Computed values

Within r2SCAN0, lithium zinc nitride (No. 129) (remark: doubtful: it includes the strain energy of another functional's geometry) is found to have an energy relative to the F-43m ordering of 97.92 meV per atom.
AuLiSb (No. 129) was studied in PBE (remark: doubtful: it includes the strain energy of another functional's geometry), where its energy relative to the F-43m ordering equals 96.33 meV per atom.
zirconium nitride fluoride (No. 131) was studied in TPSS (remark: doubtful: it includes the strain energy of another functional's geometry), where its energy relative to the F-43m ordering equals 287.0 meV per atom.
Within LDA, MnAuNiIn (P-43m) (remark: doubtful: it includes the strain energy of another functional's geometry) is found to have an energy relative to the F-43m ordering of -7.092 meV per atom.
Within MS2, InAgKCsCl6 (No. 129) (remark: doubtful: it includes the strain energy of another functional's geometry) is found to have an energy relative to the F-43m ordering of -2.238 meV per atom.